formula & case & theory & remark & result \\
\hline
bare TiN(100) & inhibitor layer of diethyl disulfide (bound by Et2S2 → 2 C2H5S*), 1.78 nm² cell & r²SCAN+rVV10 & this method missed its lab check on layers' densities and losses & differential adsorption reaction energy per molecule, 0 → 0.6 molecules/nm² (negative = exothermic) -2.97 eV; differential adsorption reaction energy per molecule, 0.6 → 1.1 molecules/nm² (negative = exothermic) -2.88 eV; differential adsorption reaction energy per molecule, 1.1 → 1.7 molecules/nm² (negative = exothermic) -2.88 eV; differential adsorption reaction energy per molecule, 1.7 → 2.2 molecules/nm² (negative = exothermic) -2.69 eV \\
a-SiO$_{2}$ slab with 4.1 surface OH per nm² & reaction Ru(PhEt)(Et-chd) → Ru(PhEt)* + Et-chd (with further changes of bonds; Ru(PhEt)(Et-chd) = (1-ethyl-1,4-cyclohexadiene)(ethylbenzene)ruthenium), 1.45 nm² periodic slab, gas held at 10 Pa & transition-state theory on HSE06-D3(BJ)//r²SCAN+rVV10 & r2SCAN+rVV10 missed its lab check on sticking probabilities; a higher saddle may lie on the way; a lower path may exist; one patch of a glass that a learned potential made; other bonds change too; the adsorbed and transition states count from slightly different forms of the surface; the adsorbed product is no minimum; the products lie above the transition state; the slab has a lower form & log10 of the net rate per site in s⁻¹ at 150 °C, for this reaction in the absence of competing ones -6.4; log10 of the net rate per site in s⁻¹ at 250 °C, for this reaction in the absence of competing ones -5.4; log10 of the net rate per site in s⁻¹ at 350 °C, for this reaction in the absence of competing ones -4.9; log10 of the net rate per site in s⁻¹ at 450 °C, for this reaction in the absence of competing ones -4.5 \\